When rhombohedral Sb4Se3 (R-3m, #166) (under 3 GPa) is calculated with rVV10, the length of lattice vector a is 4.166 angstrom, the c-axis lattice parameter is 38.83 angstrom, the mass per unit volume is 6.178 g/cc, the average distance from each atom to its closest neighbor is 2.886 angstrom, the d_min(Sb–first shell) is 2.848 angstrom and the distance from antimony to the furthest atom in its first coordination sphere is 3.018 angstrom. When CsRbK2ZnP2 (R3m) is calculated with hybrid DFT (HSE06), the calculated band-gap energy is 1.39 eV. We ran DFT-PBEsol on GaAl4As4P (I-4m2) (remark: doubtful) and found that its electron band mass is 0.33 m_e. We ran DFT (r2SCAN) on orthorhombic Sr2Y2AgAuSe2Te4 (Amm2, #38) and found that its ΔHf is -1.51 eV/atom.